Simulation summary

With optB88-vdW, we obtain for Mg4As2Se (P-6m2, No. 187) a hole effective mass mh* harmonically averaged over directions of 0.430 m₀. Calculations on Mg3CTe (Pm-3m, No. 221) ((001) biaxial strain, ε∥ = +1.6%, ε⊥ = 0) with r2SCAN yield a calculated direct band gap of 1.146 eV. Calculations on HfCrSb2 (P-3m1) with PBEsol (remark: not the ground state) yield a formation energy from the elements of -0.19 eV per atom. Calculations on spinel ZnNi2O4 (spin polarization neglected) with LDA (remark: doubtful: it includes the strain energy of another functional's geometry) yield an energy with respect to the ferromagnetically initialized state of 36.99 meV per Ni atom.